Calculated properties

When Zr$_2$CN in P4/mmm, #123 is calculated with r²SCAN (remark: doubtful: it includes the strain energy of another functional's geometry), the ΔE$_f$ is -1.55 eV/atom.
We ran PET-OMat-S (machine-learned potential) on Ti$_3$Ta in Fm$\bar{3}$m, #225 and found that its ΔE$_f$ is 0.09 eV/atom.
When wilkmanite (Ni$_3$Se$_4$) is calculated with MACE-MPA-0 (machine-learned potential), the ΔE$_f$ is -0.28 eV/atom.
When K2Sn2AsSb in P3m1 is calculated with GGA-PBE, the ΔE$_f$ is -0.36 eV/atom.
When Pd2TeSeS2 in Pc, No. 7 is calculated with GGA-PBEsol, the ΔE$_f$ is -0.28 eV/atom.
When Zn$_3$Cd$_5$S$_4$Se$_4$ in Cm, #8 is calculated with PBEsol+D3, the ΔE$_f$ is -0.63 eV/atom.
When Fe6Ni2AsP3 in Pm is calculated with MACE-MPA-0 (machine-learned potential), the ΔE$_f$ is -0.37 eV/atom.
When MoTa$_3$Ge$_4$Si$_4$ in I4mm, #107 is calculated with GGA-PBE, the ΔE$_f$ is -0.27 eV/atom.
We ran GGA-PBEsol on Al$_2$NiLi in Fm$\bar{3}$m, #225 (remark: doubtful: it includes the strain energy of another functional's geometry) and found that its ΔE$_f$ is -0.47 eV/atom.
We ran GGA-PBEsol on a sheet of ordered MoSe$_{0.5}$S$_{1.5}$ and found that its ΔE$_f$ is -0.91 eV/atom.
When a sheet of ordered Mg$_{0.5}$Zn$_{0.5}$Cl$_2$ in C2/m, #12 (1-layer) is calculated with PBE+D3(BJ), the ΔE$_f$ is -1.54 eV/atom.
We ran DFT-LDA on LaYGeI2 in R3m (remark: doubtful: it includes the strain energy of another functional's geometry) and found that its ΔE$_f$ is -1.50 eV/atom.